* Mg-Au-Bi compound Mg$_{4}$AuBi [Pmc2$_{1}$]: DFT-r2SCAN 5d orbital population per Au atom (occupied states) 9.8, gold 5d band centre (filled states only, Fermi level at zero) -5.39 eV, 6s orbital population per Bi atom (occupied states) 1.9, bismuth 6s band centre (filled states only, Fermi level at zero) -11.50 eV, 6p orbital population per Bi atom (occupied states) 4.8, bismuth 6p band centre (filled states only, Fermi level at zero) -3.01 eV
* Ba$_{2}$InGe$_{2}$ (barium indium germanide) [P4/mbm]: DFT-r2SCAN 4s orbital population per Ge atom (occupied states) 1.6, germanium 4s band centre (filled states only, Fermi level at zero) -7.75 eV, 4p orbital population per Ge atom (occupied states) 3.3, germanium 4p band centre (filled states only, Fermi level at zero) -1.70 eV
* ScMgB (scandium magnesium boride) [P$\bar{3}$m1]: DFT-r2SCAN 3d orbital population per Sc atom (occupied states) 1.9, scandium 3d band centre (filled states only, Fermi level at zero) -1.64 eV, 2p orbital population per B atom (occupied states) 2.6, boron 2p band centre (filled states only, Fermi level at zero) -3.84 eV
* Pt-Ti-Ga compound Pt$_{2}$TiGa [Pmmn]: DFT-r2SCAN 5d orbital population per Pt atom (occupied states) 8.9, platinum 5d band centre (filled states only, Fermi level at zero) -4.16 eV, 3d orbital population per Ti atom (occupied states) 2.8, titanium 3d band centre (filled states only, Fermi level at zero) -2.76 eV, 4s orbital population per Ga atom (occupied states) 1.2, gallium 4s band centre (filled states only, Fermi level at zero) -7.70 eV
* Sc-Co-Pt compound Sc$_{3}$CoPt [P$\bar{1}$]: DFT-r2SCAN 3d orbital population per Sc atom (occupied states) 1.9, scandium 3d band centre (filled states only, Fermi level at zero) -1.94 eV, 3d orbital population per Co atom (occupied states) 8.0, cobalt 3d band centre (filled states only, Fermi level at zero) -1.77 eV, 5d orbital population per Pt atom (occupied states) 9.0, platinum 5d band centre (filled states only, Fermi level at zero) -3.76 eV
* Y-Zn compound YZn$_{12}$ [I4/mmm]: DFT-r2SCAN 4d orbital population per Y atom (occupied states) 3.2, yttrium 4d band centre (filled states only, Fermi level at zero) -2.20 eV, 3d orbital population per Zn atom (occupied states) 10, zinc 3d band centre (filled states only, Fermi level at zero) -7.85 eV
* Na$_{2}$TlNiO$_{4}$ (sodium thallium nickel oxide) [P2/m]: r2SCAN+U 2p orbital population per O atom (occupied states) 5.0, oxygen 2p band centre (filled states only, Fermi level at zero) -2.34 eV
* Tl3POS3 [P63]: r2SCAN+rVV10 6s orbital population per Tl atom (occupied states) 1.9, VBM-referenced center of mass of the occupied Tl 6s partial DOS -3.75 eV, 6p orbital population per Tl atom (occupied states) 0.7, VBM-referenced center of mass of the occupied Tl 6p partial DOS -2.47 eV, 3p orbital population per P atom (occupied states) 1.5, VBM-referenced center of mass of the occupied P 3p partial DOS -5.00 eV
* Zr-Zn-In compound Zr$_{6}$ZnIn [P4/mmm]: DFT-r2SCAN 4d orbital population per Zr atom (occupied states) 3.2, zirconium 4d band centre (filled states only, Fermi level at zero) -1.37 eV, 3d orbital population per Zn atom (occupied states) 9.9, zinc 3d band centre (filled states only, Fermi level at zero) -6.78 eV, 5s orbital population per In atom (occupied states) 1.1, indium 5s band centre (filled states only, Fermi level at zero) -6.25 eV
* C$_{5}$H$_{7}$I$_{3}$N$_{2}$ [P$\bar{1}$]: r2SCAN+rVV10 2p orbital population per C atom (occupied states) 2.6, VBM-referenced center of mass of the occupied C 2p partial DOS -5.51 eV, 1s orbital population per H atom (occupied states) 0.6, VBM-referenced center of mass of the occupied H 1s partial DOS -6.94 eV, 2p orbital population per N atom (occupied states) 3.6, VBM-referenced center of mass of the occupied N 2p partial DOS -6.53 eV
* Ag$_{6}$Au$_{2}$Se$_{3}$S [C2]: DFT-r2SCAN 4d orbital population per Ag atom (occupied states) 9.9, VBM-referenced center of mass of the occupied Ag 4d partial DOS -3.83 eV, 5d orbital population per Au atom (occupied states) 9.6, VBM-referenced center of mass of the occupied Au 5d partial DOS -3.98 eV, 4p orbital population per Se atom (occupied states) 4.8, VBM-referenced center of mass of the occupied Se 4p partial DOS -3.19 eV
* TaHPo$_{2}$ [R3m]: r2SCAN+rVV10 5d orbital population per Ta atom (occupied states) 4.0, VBM-referenced center of mass of the occupied Ta 5d partial DOS -2.57 eV, 1s orbital population per H atom (occupied states) 1.1, VBM-referenced center of mass of the occupied H 1s partial DOS -5.73 eV, 6p orbital population per Po atom (occupied states) 4.1, VBM-referenced center of mass of the occupied Po 6p partial DOS -2.55 eV
* ScZrGe$_{2}$ (scandium zirconium germanide) [Amm2]: DFT-r2SCAN 3d orbital population per Sc atom (occupied states) 2.0, scandium 3d band centre (filled states only, Fermi level at zero) -1.93 eV, 4d orbital population per Zr atom (occupied states) 3.2, zirconium 4d band centre (filled states only, Fermi level at zero) -2.25 eV, 4s orbital population per Ge atom (occupied states) 1.3, germanium 4s band centre (filled states only, Fermi level at zero) -9.21 eV
* NaTaVO$_{5}$ (sodium tantalum vanadium oxide) [C2/c]: r2SCAN+U 5d orbital population per Ta atom (occupied states) 2.3, VBM-referenced center of mass of the occupied Ta 5d partial DOS -5.78 eV, 3d orbital population per V atom (occupied states) 3.0, VBM-referenced center of mass of the occupied V 3d partial DOS -4.17 eV, 2p orbital population per O atom (occupied states) 4.9, VBM-referenced center of mass of the occupied O 2p partial DOS -4.38 eV
* CuTeSe4 [P2/c]: r2SCAN+rVV10 4p orbital population per Se atom (occupied states) 4.3, selenium 4p band centre (filled states only, Fermi level at zero) -3.43 eV
* Ti-Au-Al compound TiAu$_{3}$Al [Pm$\bar{3}$m]: DFT-r2SCAN 3d orbital population per Ti atom (occupied states) 2.9, titanium 3d band centre (filled states only, Fermi level at zero) -1.93 eV, 5d orbital population per Au atom (occupied states) 9.6, gold 5d band centre (filled states only, Fermi level at zero) -5.03 eV, 3p orbital population per Al atom (occupied states) 2.7, aluminum 3p band centre (filled states only, Fermi level at zero) -3.88 eV